DFT results

BaYbCu₂Se₂F₂ [No. 99], in the BaEuCu₂Se₂F₂ lattice; GGA-PBEsol (remark: doubtful: the pseudopotential, basis or grid may have caused an error); absorption edge at α = 10 μm⁻¹: 2.677 eV
Mg₂SnZnO₄ [No. 10], external pressure of 16 GPa; r²SCAN; absorption edge at α = 10 μm⁻¹: 1.357 eV; reflectivity R(λ = 589 nm): 16.93 %; refractive index n (λ = 589 nm): 2.151; optical extinction coefficient at a wavelength of 589 nm: 0.655; refractive index n (λ = 193 nm): 1.933; optical extinction coefficient at a wavelength of 193 nm: 0.922
CuAu-type CuInS₂, under biaxial strain of -1.6% in the (001) plane; HSE; absorption edge at α = 10 μm⁻¹: 2.985 eV; reflectivity R(λ = 589 nm): 19.87 %; refractive index n (λ = 589 nm): 2.598; optical extinction coefficient at a wavelength of 589 nm: 0.154; refractive index n (λ = 193 nm): 2.437; optical extinction coefficient at a wavelength of 193 nm: 1.337 [measured: unstrained CuInS2 (chalcopyrite, I-42d): refractive index = 2.6]
KAlSe₂ [No. 140]; r²SCAN; absorption edge at α = 10 μm⁻¹: 4.372 eV; reflectivity R(λ = 589 nm): 15.43 %; refractive index n (λ = 589 nm): 2.294; optical extinction coefficient at a wavelength of 589 nm: 0.000; refractive index n (λ = 193 nm): 2.681; optical extinction coefficient at a wavelength of 193 nm: 1.959